DFT results

1. Bi2Sb2Se3Te3 (space group P-1, #2): RPBE+D3 computed E_LUMO − E_HOMO 0.089 eV
2. Rb5Cs3O4 (space group Cm, #8): DFT-PBEsol atomic volume 32.5 A^3/atom
3. InGa3Se3S (space group P3m1), neutral Se vacancy (site 1 of 3), 32-atom cell, from the pure elements: MACE-MPA-0+D3(BJ) (machine-learned potential) formation enthalpy 1.70 eV
4. Sn2S3Se (space group Cm, #8), isolated sheet, 2-layer: PBE+D3(BJ) computed E_g (direct) 1.045 eV
5. CsCl-type FeCo: DFT-PBE (remark: doubtful) density of states within about 0.4 eV of the Fermi energy 0.695 states/eV per atom, spin polarisation near the Fermi level -56.38 %
6. CaCl2 (space group Fm-3m, #225), (1 1 0) facet, slab thickness = 9.4 Å: DFT-PBEsol computed E_g 4.57 eV [lab value: bulk CaCl2 (Pnnm): band gap 10.5 eV (single crystal, XPS and quantum yield)]
7. monoclinic InSe (space group C2/m, #12), isolated sheet, 2-layer: PBE+D3(BJ) cleavage energy 0.51 J m-2
8. CuCo (space group P-6m2, #187): DFT-PBE density of states within about 0.2 eV of the Fermi energy 0.980 states/eV per atom, average band velocity magnitude at E_F 3.289 10⁵ m/s, spin polarisation near the Fermi level -66.01 %, largest atomic spin magnetic moment 1.582 μB
9. Ti4HfN5 (space group Immm, #71): RPBE formation energy from the elements -1.74 eV atom⁻¹
10. CrTiO4 (space group Cmmm, #65), Mn_{Cr}, 1 of 4 replaced: DFT-PBE density of states within about 0.4 eV of the Fermi energy 0.258 states/eV per atom, spin polarisation near the Fermi level 99.30 %, total spin magnetic moment of the cell 8.999 μB, largest atomic spin magnetic moment 2.729 μB
11. CaC2 (space group I4/mmm), neutral C vacancy, 48-atom cell, Ca-rich: DFT-PBEsol formation enthalpy 3.01 eV
12. Al4CuRu (space group P4/mmm, #123), neutral Cu_{Al}, 24-atom host supercell, chemical potentials taken from the elemental phases: DFT-PBE formation enthalpy 0.47 eV
13. ZrO2 (space group P42/nmc, #137), (1 0 0) facet, slab thickness = 5.4 Å: DFT-PBEsol computed E_g 2.59 eV [lab value: bulk ZrO2 (tetragonal, P42/nmc): band gap 5.8 eV]
14. PbF2 (space group Fm-3m, #225), (1 1 1) facet, slab thickness = 3.5 Å: DFT-PBE specific surface energy 0.29 J m-2
15. shandite Sn2Rh3S2, Fe_{Rh}, with 8.33% iron: r2SCAN+rVV10 (remark: doubtful) density of states within about 0.4 eV of the Fermi energy 0.407 states/eV per atom
16. HgCd5S6 (space group Pm, #6), neutral V_{Cd} (site 3 of 5), calculated in a cell of 24 atoms: DFT-PBEsol average outward breathing displacement of the defect's nearest neighbours -0.114 Å, maximum host-atom displacement Δr_max 0.204 Å